DFT results

Cu2C3S3 [P-1, triclinic], neutral vacant S site; r2SCAN meta-GGA; change of the net moment by a vacancy 0.00 μB
Sr3Nb6F20 [P-3c1], neutral Nb vacancy; r2SCAN meta-GGA; change of the net moment by a vacancy 1 μB
27H-SiC, neutral vacant Si site; r2SCAN meta-GGA; change of the net moment by a vacancy 0.22 μB
Hf2W2AlC3 [P63/mmc, hexagonal], neutral vacant Al site; r2SCAN meta-GGA; change of the net moment by a vacancy 0.00 μB
K5TlBi4Se2S8 [R-3m, rhombohedral], neutral vacant Bi site; r²SCAN+rVV10; change of the net moment by a vacancy 1 μB
LaPtSi [I41md, tetragonal], neutral vacant La site; r2SCAN meta-GGA; change of the net moment by a vacancy 0.00 μB
KBaPdTaO6 [R3m, rhombohedral], neutral vacant O site; r²SCAN+rVV10; change of the net moment by a vacancy 0.00 μB
Ag3AsSe4 [I-42m, tetragonal], neutral vacant Ag site; r2SCAN meta-GGA; change of the net moment by a vacancy 0.00 μB